cubic In₃Sn in Pm3̄m, (111) surface plane, film thickness 8.1 Å; GGA-PBEsol (remark: doubtful); density of states within about 0.2 eV of the Fermi energy 0.401 states/eV per atom
MnCo3B2 in Fmm2, (110) surface, 5.4 Å film; HSE03; density of states within about 0.2 eV of the Fermi energy 0.257 states/eV per atom; spin polarization near the Fermi level 9.64 %; largest on-site spin moment 3.874 Bohr magnetons
trigonal CoRu₂ in P3̄m1, (0001) surface plane, film thickness 18.9 Å; LDA; density of states within about 0.2 eV of the Fermi energy 1.440 states/eV per atom; spin polarization near the Fermi level -1.31 %; largest on-site spin moment 0.649 Bohr magnetons
YAuIn in P-62m, (10-10) surface, 13.2 Å film; r²SCAN; density of states within about 0.2 eV of the Fermi energy 0.610 states/eV per atom
LaPdHg in P-62m, (10-10) surface, 13.4 Å film; SCAN+rVV10; density of states within about 0.2 eV of the Fermi energy 0.728 states/eV per atom
tetragonal Fe₂Ni₂PdPt in P4/mmm, (110) surface plane, film thickness 11.1 Å; GGA-PBEsol; density of states within about 0.2 eV of the Fermi energy 1.043 states/eV per atom; largest on-site spin moment 3.082 Bohr magnetons
tetragonal GeNi₃Se₄ in I4̄2m, (100) surface plane, film thickness 8.1 Å; vdW-DF-cx; density of states within about 0.2 eV of the Fermi energy 0.747 states/eV per atom
tetragonal Al₂BaSn₂ in P4/nmm; TASK (remark: doubtful); density of states within about 0.2 eV of the Fermi energy 0.345 states/eV per atom
Nb2MoZn in P4/mmm, (110) surface, 9.2 Å film; TASK; density of states within about 0.2 eV of the Fermi energy 0.676 states/eV per atom
cubic Au₂MgMn in Fm3̄m; GGA-PBEsol; density of states within about 0.2 eV of the Fermi energy 0.440 states/eV per atom; Fermi velocity averaged over the Fermi surface 8.113 10⁵ m/s; spin polarization near the Fermi level -32.18 %; Hill-averaged shear modulus GH 34.03 GPa; Young's modulus (Voigt–Reuss–Hill average) 92.91 GPa; elastic modulus C11 128.2 GPa
hexagonal MgRh₂ in P6₃/mmc, (101̄0) surface plane, film thickness 13.2 Å; GGA-PBEsol; density of states within about 0.2 eV of the Fermi energy 0.869 states/eV per atom
rhombohedral IrSrZn₂ in R3̄m, (112̄0) surface plane, film thickness 10.7 Å; HSE; density of states within about 0.2 eV of the Fermi energy 0.432 states/eV per atom